AgAlTe2 (silver aluminum telluride) [I-42d], uniaxially strained by +1.6% along [110] by PBEsol (remark: without LO-TO splitting) -> highest optical phonon frequency at Γ 309 cm⁻¹
ordered Hg0.75Cd0.25S [P-43m] by PBEsol (remark: without LO-TO splitting) -> highest optical phonon frequency at Γ 278 cm⁻¹
orthorhombic lanthanum gallate, strained +2.4% in shear between [100] and [010] by PBEsol (remark: without LO-TO splitting) -> highest optical phonon frequency at Γ 684 cm⁻¹
Ti2Sn3C5 [R3m] by r2SCAN (remark: without LO-TO splitting) -> highest optical phonon frequency at Γ 727 cm⁻¹
ordered In0.75Al0.25Sb0.25P0.75 [Pmm2] by HSE06 (remark: without LO-TO splitting) -> highest optical phonon frequency at Γ 395 cm⁻¹
RbTaF6 (rubidium hexafluorotantalate) [Fm-3m] by r2SCAN (remark: without LO-TO splitting) -> highest optical phonon frequency at Γ 693 cm⁻¹
InGaO3 [Cmc21] by r2SCAN+D3(BJ) (remark: without LO-TO splitting) -> highest optical phonon frequency at Γ 725 cm⁻¹
Pb2InO3F [P4/nmm] by HISS (remark: without LO-TO splitting) -> highest optical phonon frequency at Γ 664 cm⁻¹
Ti2Ru3AgAl2 [P4/mmm] by PET-OMAD-S (machine-learned potential) (remark: without LO-TO splitting) -> highest optical phonon frequency at Γ 399 cm⁻¹
TiPtS4 [P-3m1], lattice parameters set to TiPtSe4 values by HSE06+D3(BJ) (remark: without LO-TO splitting) -> highest optical phonon frequency at Γ 354 cm⁻¹
CoTe5 [P2/m] by HISS (remark: doubtful: it relaxed to a cell whose proportions differ from the given one's by over 8%; without LO-TO splitting) -> highest optical phonon frequency at Γ 247 cm⁻¹
Cu2CdGeTe4 [I-42m] by LDA (remark: without LO-TO splitting) -> highest optical phonon frequency at Γ 222 cm⁻¹